Calculated properties

| Formula | Case | Functional | Remark | Minimum Al-Si distance between adsorbate Al and surface Si [Å] | Minimum C-Si distance between adsorbate C and surface Si [Å] | Minimum H-Si distance between adsorbate H and surface Si [Å] | Largest adsorption-induced change in Al-C bond length [Å] | Largest adsorption-induced change in Al-H bond length [Å] | Largest adsorption-induced change in C-H bond length [Å] |
|---|---|---|---|---|---|---|---|---|---|
| AlHMe2 adsorbed on bare Si(100), with buckled dimers (p(2×2)) | intact molecule, surface coverage 0.85 nm^-2 | r2SCAN+rVV10 | at best metastable, as a reacted form is lower in r2SCAN+rVV10 | 2.42 | 2.03 | 1.61 | 0.236 | 0.225 | 0.011 |